First-principles data

crystal  space group  case  method  remark  surface formation energy [J/m2]  expt.
InGa3Sb4  R3m  (11-20) surface, 4.5 Å film  LDA  doubtful: it includes the strain energy of another functional's geometry  0.51  -
(100)-oriented orthorhombic Ti3MoN2 surface  Imm2  6.3 Å film  GGA-PBE  -  1.86  -
L11 PtCu  R-3m  (10-10) surface, 4.7 Å film  MACE-MPA-0 (machine-learned potential)  -  1.73  -
(001)-oriented rocksalt MgS surface  Fm-3m  15.5 Å film  LDA  doubtful: it includes the strain energy of another functional's geometry  0.59  -
(11-20)-oriented rhombohedral Sr2NF surface  R-3m  7.6 Å film  GGA-PBE  -  0.84  -
(110)-oriented tetragonal MnCuCdAl surface  P4mm  4.0 Å film  MACE-MPA-0 (machine-learned potential)  -  1.12  -
Co  Fm-3m  (110) surface, 8.7 Å film  GGA-PBE  -  2.44  Co (Fm-3m): mean surface energy = 2.282 J/m² (high temperature, near melting point)
(001)-oriented Pt2Mo-type VNi2 surface  -  15.0 Å film  r²SCAN+rVV10  doubtful: it includes the strain energy of another functional's geometry  3.30  -